Simulation summary

Ga-site Mg near the a-Al₂O₃/a-InGaZnO₄ interface, within a-InGaZnO₄, 0.2 Å beyond interface 2, first shell of 5 O by HSE (remark: one site in one model; a metastable level; the glass itself may hold the carrier; involves a charge at which the stack's own anions bond to each other; this method missed its lab check; includes rebonding) => ΔQ = (Σ mi ΔR_i²)^½ between charge states +1 and 0 5.1 amu^½ Å
intermediate of the gas-phase silylation Rh(acac)(cod) + SiHCl3 → Rh(SiCl3)(cod) + Hacac, singlet, whose only reacting bonds are the old Rh-O and the new Rh-Si; Hacac: acetylacetone (enol), acac: acetylacetonate, cod: 1,5-cyclooctadiene by ωB97X-D3(BJ) => entropy relative to the separated reactants at 298 K and 1 bar -182.0 J/(mol K), internuclear distance R(Rh–H) of the additional bond between the two reactant fragments 1.54 angstrom, Mayer bond order (MBO) of the additional Rh–H bond linking the reactants 0.81, Hirshfeld charge of the first reactant fragment 0.25 e
adsorbate-free α-Al₂O₃(0001), ordered monolayer of the carboxylic acid C7HF5O2 (R-COOH → RCOO* + H*, R = pentafluorophenyl, H* on a surface anion), surface density 2.56 molecules per nm², 1 in each cell by optB88-vdW on rev-vdW-DF2 geometries (remark: not checked against measurements) => energy of reaction per attached molecule starting from the unfunctionalised substrate and the gas (negative if downhill) -2.95 eV
BaTiO₃-based perovskite alloy with 1 In on the Ti sublattice and 1 F on the O sublattice per 8 formula units, most stable arrangement identified, P1 cell fully relaxed at 0 GPa by r2SCAN+rVV10 (remark: not checked against measurements) => effective coordination number (ECN) of titanium 4.9, maximum displacement d_max of Ti from its ideal site 0.22 angstrom, mean bond distance around In 2.151 angstrom, shortest nearest-neighbour bond length at In sites 2.134 angstrom, effective coordination number (ECN) of indium 6, maximum displacement d_max of In from its ideal site 0.04 angstrom
H in place of one Ru atom 0.8 Å below the stepped Ru(10-15) surface, H sits at the side of the vacancy, whose formation is included by BEEF-vdW on rescaled rev-vdW-DF2 geometries (remark: the same calculation in rev-vdW-DF2 missed its lab check on pure metals; metastable, as the impurity lies lower away from the site) => substitution energy of H for Ru, H from gaseous ½ H₂, Ru returned to solid Ru 1.12 eV, segregation energy E_seg with respect to the same type of site at a depth of 3.9 Å (negative if this site is favoured) -1.51 eV
amorphous Si₃N₄ with surface densities of 4.3 F per nm² and 4.3 NH per nm², Al atom (bonded to 3 C, and to N of the surface) of intact adsorbed AlMe3, coverage 0.86 × 10¹⁴ cm⁻² by r2SCAN+rVV10 (remark: one small patch, and a learned potential made the glass; the surface is metastable, as it has a lower form) => length of the shortest aluminum–carbon bond 1.97 angstrom, length of the longest aluminum–carbon bond 1.98 angstrom, Al–N bond length to the surface 2.09 angstrom, z − z(top heavy atom of the adsorbate-free surface) 1.2 angstrom
aqueous Si-O hydrolysis of low-k OSG (cluster model Si(CH₃)₂F-OSiH₃), associative route in pure H₂O, 3 explicit waters in addition to the reactants by r2SCAN-D4/SMD//B3LYP-D4 (remark: this method missed its lab check; no saddle was found, so a constrained structure stands in for it; in ωB97M-V/SMD it lies below a neighboring minimum, so is no barrier from that side) => activation free energy from the separated reactants to the first transition state (Si–O bond formation) at 25 °C 83.2 kJ/mol
Al4Sb3As (space group P-43m), Li on Al's site, an ordered alloy by DD-RSH-CAM (remark: spin-orbit coupling matters here, and is left out) => ε(-/2-) − Ev 0.54 eV, Ec − ε(-/2-) 0.93 eV
cubic diamond (carbon), Au_C defect, μ_tot(q = -1) = 2 μB, μ_tot(q = -2) = 1 μB by DD-r2SCAN (remark: such values missed their lab check) => Franck–Condon relaxation energy in charge state -1 after a vertical transition from charge state -2 0.16 eV, HR factor, q = -1, starting at the q = -2 geometry 5.5, effective phonon energy ħΩ in charge state -1, along the -1/-2 configuration coordinate 29 meV, Franck–Condon relaxation energy in charge state -2 after a vertical transition from charge state -1 0.15 eV, HR factor, q = -2, starting at the q = -1 geometry 5.0, effective phonon energy ħΩ in charge state -2, along the -1/-2 configuration coordinate 30 meV
H₃O⁺-assisted Si–O bond cleavage by H₃PO₄ in the low-k organosilicate cluster model Si(CH₃)₃-OSiH₃ in aqueous solution, direct mechanism with no adduct intermediate, 3 additional explicit waters, preformed etchant complex at 1 mol/L by PBE0-D3(BJ)/SMD//B3LYP-D4 (remark: this method missed its lab check) => log10 of the Eyring rate constant per bond (s⁻¹) at 25 °C and 1 M preassociated etchant -4.3
amorphous InGaZnO₄ quenched at 3 K/ps, In atom (neighbours O at 2.03, 2.11 and 2.18 Å; H at 1.77 Å; nearest metal In at 3.06 Å; 1.77 Å from the defect) at an O vacancy with one H 2.5 Å away (charge 0; as H on metal; the missing O was bonded to 3 In; the metals nearest to the vacant site are In at 2.1 Å, In at 2.1 Å, In at 2.2 Å, Zn at 2.9 Å and Ga at 3.5 Å) by LAK on r2SCAN geometries (remark: not checked against measurements; a learned potential made the glass; it may ionize in a larger cell; the isotropic part lacks core polarization; this form is never the stable one in HSE06) => isotropic hyperfine constant A_iso of ¹¹⁵In 387 MHz, ¹¹⁵In hyperfine coupling tensor principal component (smallest in magnitude) 348 MHz, ¹¹⁵In A-tensor principal value (middle by absolute value) 351 MHz, largest-magnitude principal value of the ¹¹⁵In hyperfine tensor 462 MHz
outward diffusion of S at the Si-terminated IrSi(011) surface, axes b < a < c, 1.3 S atoms/nm², from its most stable site up to 2.15 Å deep to that on the surface by BEEF-vdW on rescaled rev-vdW-DF2 geometries (remark: not checked against measurements; metastable, as a structure with a displaced host atom lies over 1 eV lower; a whole plane shifted sideways, so it may depend on the slab's size; a lower route may have been missed; the saddle leads to a state with a displaced host atom) => energy barrier for the entire pathway, neglecting zero-point vibrational energy 0.40 eV
R3m InGaZnO₄ with La substituted for 6.25% of the Zn atoms (7.7×10²⁰ cm⁻³), crystalline, separate Ga and Zn layers, periodic dopants (q = 0), undoped r2SCAN cell, w/o SOC by LAK on r2SCAN geometries (remark: not checked against measurements) => Fermi level position above the CBM (pristine host, same electron density, compensating jellium) 0.973 eV
reaction cyclo[CH(SiCl₂)CHCHCHCH]* → cyclo[CH(SiCl)CHCHCHCH]* + Cl* on Si-terminated HfSi(210) (axes b < c < a) by harmonic transition-state theory on rev-vdW-DF2 (remark: this method missed its lab check on barriers) => log₁₀ of the forward rate constant kf (s⁻¹) at 200 °C 12.3, log₁₀ of the forward rate constant kf (s⁻¹) at 300 °C 12.4, log₁₀ of the forward rate constant kf (s⁻¹) at 400 °C 12.4, log10 of the reverse rate constant in s⁻¹ at 300 °C, per site at unit coverages 8.6
orthorhombic antimony(III) selenide (space group Pnma), Liᵢ defect by DD-RSH-CAM => closest lithium–selenium distance, charge state +1 2.46 angstrom
rutile-type TiO₂ with 2 In and 1 Mo substituted on the Ti sublattice per 16-formula-unit cell, most stable arrangement identified, P1 cell fully relaxed at 0 GPa by r2SCAN+rVV10 (remark: not checked against measurements; the rutile cell can't hold a distortion that may lower it) => calculated band gap Eg 2.07 eV